MgHgZn2S4 [R3m], (11-20) surface, 7.8 Å film | PBEsol | E_vac − E_VBM 5.88 eV
tin zirconium bromide SnZrBr6 [R-3], (11-20) face, 10.2 Å film | r²SCAN | E_vac − E_VBM 6.88 eV
Ge3Si2 [I4_1/amd], (001) face, 20.9 Å film, hydrogen-capped | optPBE-vdW | E_vac − E_VBM 4.71 eV
triclinic copper tungstate [P-1], (100) face, 4.6 Å film | HSE06 (remark: not the ground state) | E_vac − E_VBM 6.48 eV
LaAuO3 [P21/m], (100) surface, 15.3 Å film | BEEF-vdW | E_vac − E_VBM 4.54 eV
La4N2O3 [C2/m], (010) face, 7.3 Å film | HSE12 | E_vac − E_VBM 3.79 eV
InGaPSb [P3m1], (11-20) surface, 4.2 Å film | LDA | E_vac − E_VBM 5.40 eV
beryllium zinc sulfide BeZn2S3 [Imm2], (010) face, 11.0 Å film | PBEsol | E_vac − E_VBM 6.00 eV
BaRhO6I [P312], (11-20) face, 7.9 Å film | PBEsol | E_vac − E_VBM 5.37 eV
Ga3Al2NP4, (010) film, about 8 Å thick (on the ordered crystal's own axes), with Sb for the outermost P | SG4 | E_vac − E_VBM 4.73 eV
orthorhombic yttrium orthoferrite [Pnma], (100) face, 5.5 Å film | HSE06 (remark: doubtful: the run may have ended in a false, metastable or unconverged electronic or spin state) | E_vac − E_VBM 5.60 eV
cesium magnesium tin telluride Cs2MgSnTe4 [I-42m], (100) face, 9.0 Å film | TASK | E_vac − E_VBM 5.66 eV
yttrium(III) telluride [Fddd], (100) face, 8.6 Å film | PBEsol | E_vac − E_VBM 4.92 eV
indium gallium phosphide In3Ga2P5 [I-4m2], (100) face, 8.0 Å film | sX-LDA | E_vac − E_VBM 5.57 eV
CaAg2SiSe4 [I222], (100) face, 10.6 Å film | HISS | E_vac − E_VBM 6.08 eV
magnesium zirconium oxide Mg2ZrO4 [C2/m], (010) face, 5.0 Å film | HSE06 | E_vac − E_VBM 4.71 eV